Computed values

Mo(110) with a (2×1) half-layer of O in threefold hollows, band of the up-and-down vibration of H bonded to three Mo (mixed with the in-plane vibration of H bonded to three Mo; one mode per cell) at the reacting site after the step N2H4 → NHNH2* + H* (N2H4 dissociates at a bond to H), 1.1 nm² per periodic cell | r2SCAN+rVV10 (remark: such values missed their lab check in r2SCAN+rVV10; the product may have lower forms) | harmonic vibrational frequency: 1485 1/cm | harmonic frequency with H replaced by D: 1050 1/cm
4H-SiC, defect pair of a C-on-Si antisite and a vanadium atom occupying a Si lattice site, 4H polytype, charge -1, C1 symmetry, local vibrational mode: the 3rd highest of 5 found about its light atoms, mostly of atoms other than the defect's C, in a phonon gap | PBEsol at r2SCAN's lattice (remark: its lab check passed, but had no case like this; the defect has a further local mode, which wasn't calculated) | vibrational wavenumber in the harmonic approximation using a cell with 96 sites and a single k point: 703 1/cm
uncovered wz-ZnO(10-10) slab, band of the Mo-O stretch of O bonded to Mo (one mode per cell) at the reacting site after the step MoO2Cl2 → MoO2Cl* + Cl*, 1.3 nm² per periodic cell | r2SCAN+rVV10 (remark: such values missed their lab check in r2SCAN+rVV10; the product may have lower forms) | harmonic vibrational frequency: 1039 1/cm
bare Si(100), with buckled dimers (p(2×2)), band of the symmetric N-C stretch of CH3 bonded to N (the lower in wavenumber of 2 such; one mode per cell) at the reacting site after the step HfCp(NMe2)3 → Hf(C5H5)(NMe2)2* + NMe2*, 1.2 nm² cell | rev-vdW-DF2 (remark: the product may have lower forms) | harmonic vibrational frequency: 890 1/cm
hydroxylated α-cristobalite SiO2(101) (single silanols, 4.9 OH/nm²), band of the antisymmetric deformation of CH3 bonded to N (12 modes per cell) at the reacting site after the step O-SiMe3* + Sn(NMe2)4 → O-Sn(NMe2)3* + SiMe3(NMe2) (earlier: SiMe3(NMe2) binds at O-H and loses NMe2 as HNMe2), 1.6 nm² per periodic cell | rev-vdW-DF2 (remark: such values missed their lab check in r2SCAN+rVV10; the product may have lower forms) | intensity-weighted mean harmonic frequency: 1439 1/cm
hexagonal GaN, Li_Ga–Mn_Ga, charge -1, Cs symmetry, local vibrational mode: the 3rd highest of 7, mostly of atoms other than the defect's Li, in a phonon gap | RPBE at r2SCAN's lattice (remark: its lab check passed, but had no case like this) | harmonic frequency: 500 1/cm
GaAs(110), with one OH on each top Ga and one H on each top As, gain peak (mostly the antisymmetric deformation of CH3 bonded to Si) in the infrared difference spectrum (after less before, reacting groups only, field normal to the surface, 20 cm-1 line width) of the step O-H* + SiMe3(NMe2) → O-SiMe3* + HNMe2, 1.4 nm² cell | r2SCAN+rVV10 (remark: the product may have lower forms) | harmonic vibrational frequency: 1462 1/cm
amorphous InGaZnO4 with 6.9 OH/nm², band of the rock of CH3 bonded to C (mixed with the C-C stretch of CH3 bonded to C; the lower in wavenumber of 2 such; one mode per cell) at the reacting site before the step O-H* + O-SiH2(NEt2)* → (O)2SiH2* + HNEt2 (earlier: SiH2(NEt2)2 binds at O-H and loses NEt2 as HNEt2), 1.2 nm² per periodic cell | DFT (PBEsol) (remark: such values missed their lab check in r2SCAN+rVV10; one small patch, and a learned potential made the glass) | harmonic vibrational frequency: 1063 1/cm
β-phase Si3N4 (0001) surface with areal densities of 6.0 NH2/nm² and 6.0 NH/nm², loss peak (mostly the N-H stretch of weakly hydrogen-bonded NH bonded to two Si) in the infrared difference spectrum (after less before, reacting groups only, field normal to the surface, 20 cm-1 line width) of the step Ru(dmbd)(CO)3 → Ru(dmbd)(CO)2* + CO (dmbd = 2,3-dimethylbutadiene), 1.5 nm² per periodic cell | r2SCAN+rVV10 (remark: such values missed their lab check in r2SCAN+rVV10; the product may have lower forms) | harmonic vibrational frequency: 3395 1/cm
zinc-blende ZnS(110) with 1 ML of H2S (one per surface Zn), one-third dissociated into SH and H, band of the rock of SH2 bonded to Zn (mixed with the wag of SH2 bonded to Zn; the lower in wavenumber of 2 such; one mode per cell) at the reacting site after the step S-H* + HfCl4 → S-HfCl3* + HCl, 1.2 nm² per periodic cell | DFT (PBEsol) (remark: the product may have lower forms) | harmonic vibrational frequency: 631 1/cm
hydroxylated monoclinic ZrO2(001) (bridging OH density 7.5 nm⁻²), band of the bend of OH bonded to Mo and two Zr (the lower in wavenumber of 2 such; one mode per cell) at the reacting site after the step O-H* + MoO2Cl2 → O-MoO2Cl* + HCl, 1.1 nm² per periodic cell | r2SCAN+rVV10 (remark: such values missed their lab check in r2SCAN+rVV10; the product may have lower forms; less sure, as it couples to atoms that were held) | harmonic vibrational frequency: 597 1/cm
bare (111)-oriented Ir, gain peak (mostly the antisymmetric N-C stretch of CH3 bonded to N) in the infrared difference spectrum (after less before, reacting groups only, field normal to the surface, 20 cm-1 line width) of the step Hf(NMe2)4 → Hf(NMe2)3* + NMe2*, 1.0 nm² per periodic cell | r2SCAN+rVV10 (remark: such values missed their lab check in r2SCAN+rVV10; the product may have lower forms) | harmonic vibrational frequency: 1168 1/cm
diamond-cubic Ge (Fd-3m), N on Ge's site next to interstitial F, at the measured lattice, charge 0, C1 but nearly Cs symmetry, local vibrational mode: the 3rd highest of 4 | DFT (PBEsol) (remark: the structure may be metastable in r2SCAN) | vibrational wavenumber in the harmonic approximation using a cell with 64 sites and a single k point: 539 1/cm
AlN(10-10) passivated with one NH2 group on every outermost Al and one H atom on every outermost N, band of the Al-N stretch of NH2 bonded to Al (mixed with the motion of the slab's own bonds; the lower in wavenumber of 2 such; 5 modes per cell) at the reacting site before the step N-H* + MoO2Cl2 → N-MoO2Cl* + HCl, 0.9 nm² per periodic cell | DFT (PBEsol) | intensity-weighted mean harmonic frequency: 696 1/cm
cubic Y2O3 (Ia-3), Si_Y–Si_Y, charge +2, C1 symmetry, local vibrational mode: the 8th highest of 8 | DFT (r2SCAN) (remark: its lab check passed, but had no case like this) | harmonic frequency: 731 1/cm | ω_harm (both defect Si atoms as ³⁰Si instead of ²⁸Si): 726 1/cm
alpha-Al2O3, C_Al–C_O, charge 0, C1 symmetry, local vibrational mode: the 3rd highest of 3 | DFT (r2SCAN) (remark: its lab check passed, but had no case like this) | harmonic frequency: 973 1/cm | wavenumber ν̃ in the harmonic approximation with both defect C atoms labelled with C-13 instead of C-12: 958 1/cm
ZrHfO4 (Pc), N_O–Si_Hf, polar orthorhombic phase, Hf and Zr in alternate (001) planes, charge +2, at a 4-fold site of O, C1 symmetry, local vibrational mode: the 2nd highest of 4 | PBEsol at r2SCAN's lattice (remark: its lab check passed, but had no case like this) | harmonic frequency: 882 1/cm
rhombohedral LaAlO3 (R-3c), Hf on Al's site next to interstitial H, charge +1, C1 symmetry, local vibrational mode: the 2nd highest of 4, mainly a stretch of Hf-H | RPBE at r2SCAN's lattice (remark: may depend on the cell's size and k-points) | harmonic frequency: 1003 1/cm
zinc-blende SiGe (F-43m), B on Ge's site next to a vacancy of Si, an ordered alloy, charge +1, C3v symmetry, local vibrational mode: the highest of 4, 2-fold degenerate | PBEsol at r2SCAN's lattice | vibrational wavenumber in the harmonic approximation using a cell with 64 sites and a single k point: 678 1/cm
bare (111)-oriented Al, band of the Al-N stretch of N bonded to Al, two C and Hf (mixed with the motion of the slab's own bonds; one mode per cell) at the reacting site after the step Hf(NMe2)4 → Hf(NMe2)3* + NMe2*, 1.1 nm² per periodic cell | rev-vdW-DF2 (remark: such values missed their lab check in r2SCAN+rVV10; the product may have lower forms) | harmonic vibrational frequency: 309 1/cm
bare Ru(0001), band of the C-H stretch of CH bonded to two C, Pt and Ru (4 modes per cell) at the reacting site after the step Pt(MeCp)Me3 → C9H15Pt* + H* (Pt(MeCp)Me3 dissociates at a C-H bond of the ring's methyl), 1.0 nm² cell | r2SCAN+rVV10 (remark: such values missed their lab check in r2SCAN+rVV10; the product may have lower forms) | intensity-weighted mean harmonic frequency: 3172 1/cm | Morse estimate of the anharmonic vibrational wave number: 3042 1/cm | harmonic frequency with H replaced by D: 2346 1/cm
c-BN, V_N–H_i, charge +1, nearly C3v symmetry, local vibrational mode: the only one, mainly a stretch of B-H | PBEsol at r2SCAN's lattice | harmonic frequency: 2072 1/cm
amorphous HfO2 with 6.7 OH/nm², band of the antisymmetric Hf-O stretch of O bonded to two Hf (mixed with the bend of OH bonded to two Hf; one mode per cell) at the reacting site after the step O-H* + HfCl4 → O-HfCl3* + HCl, 1.2 nm² per periodic cell | rev-vdW-DF2 (remark: such values missed their lab check in r2SCAN+rVV10; one small patch, and a learned potential made the glass; the product may have lower forms) | harmonic vibrational frequency: 775 1/cm
zinc-blende ZnSe, Al_Zn–V_Zn, charge -1, Cs symmetry, local vibrational mode: the 2nd highest of 3, mainly a stretch of Se-Al | HSE06 at r2SCAN's lattice | vibrational wavenumber in the harmonic approximation using a cell with 64 sites and a single k point: 344 1/cm
tetragonal rutile SnO2, Si_Sn defect, charge 0, D2h symmetry, local vibrational mode: the highest of 3, mostly of atoms other than the defect's Si, in a phonon gap | DFT (r2SCAN) (remark: its lab check passed, but had no case like this) | harmonic frequency: 433 1/cm
bixbyite In2O3 (Ia-3), N on O's site next to Si on In's site, charge +4, C1 symmetry, local vibrational mode: the 3rd highest of 6 found about its light atoms | DFT (r2SCAN) (remark: its lab check passed, but had no case like this; the defect has a further local mode, which wasn't calculated) | harmonic frequency: 873 1/cm | harmonic LVM frequency ω with ³⁰Si instead of ²⁸Si as the defect Si atom: 863 1/cm | ω_harm (¹⁶O→¹⁸O, one O at 1.64 Å from defect Si): 858 1/cm
zinc-blende InP (F-43m), N_P–V_P, charge -1, C1 symmetry, local vibrational mode: the 2nd highest of 3 | PBEsol at r2SCAN's lattice | vibrational wavenumber in the harmonic approximation using a cell with 64 sites and a single k point: 456 1/cm
β-Ga2O3, C_O–C_O, charge +1, at a 3-fold site of O, Ci symmetry, local vibrational mode: the only one, mainly a stretch of C-C | PBEsol at r2SCAN's lattice (remark: its lab check passed, but had no case like this) | harmonic frequency: 1612 1/cm
hydroxyl-terminated MgO(111) (bridging OH, 13.1 nm⁻²), band of the bend of OH bonded to three Mg (the 2nd highest in wavenumber of 4 such; one mode per cell) at the reacting site after the step O-H* + Hf(NMe2)4 → O-Hf(NMe2)3* + HNMe2, 0.9 nm² per periodic cell | DFT (PBEsol) (remark: such values missed their lab check in r2SCAN+rVV10; the product may have lower forms) | harmonic vibrational frequency: 892 1/cm
cubic Sc2O3 (Ia-3), Al_Sc–H_i, charge +1, C1 symmetry, local vibrational mode: the 2nd highest of 3, a bend or wag of H across its bond to O | HSE06 at r2SCAN's lattice | harmonic frequency: 1078 1/cm